Simulation summary

Formula & Space group & Theory & Shear modulus [GPa] & Young's modulus E [GPa] \\
\hline
BiInS3 & Pnma & r2SCAN & 18 & 47 \\
In3N5SnZn & P21 & r2SCAN+rVV10 & 60 & 158 \\
Zn15Al4O20 & I-4 & r2SCAN & 43 & 116 \\
O4SeTe & P21 & r2SCAN+rVV10 & 26 & 63 \\
BaLiMgNaP2 & Pmc21 & r2SCAN & 27 & 67 \\
FePdSe & P4/nmm & r2SCAN & 17 & 41 \\
AlRh3Zn2 & Cmmm & r2SCAN & 99 & 256 \\
Sc2MoTc3 & P63/mmc & LDA & 45 & 126 \\